formula & symmetry & case & theory & remark & result \\
\hline
cubic ruthenium aluminide & No. 221 & C(i) diffusion, under 1 bar each of CH4 and H2, as if the solution stayed dilute and no compound formed & PBEsol + harmonic transition-state theory on rescaled r2SCAN geometries and vibrations & not checked against measurements & base-10 logarithm of the permeability in atoms per meter per second at 100 °C -23.9; base-10 logarithm of the permeability in atoms per meter per second at 400 °C -0.8; base-10 logarithm of the permeability in atoms per meter per second at 800 °C 10.2 \\
cubic scandium trialuminide & No. 221 & B(i) diffusion, under 1 bar each of B2H6 and H2, as if the solution stayed dilute and no compound formed & PBEsol + harmonic transition-state theory on rescaled r2SCAN geometries and vibrations & not checked against measurements & base-10 logarithm of the permeability in atoms per meter per second at 100 °C -13.5; base-10 logarithm of the permeability in atoms per meter per second at 400 °C 4.8 \\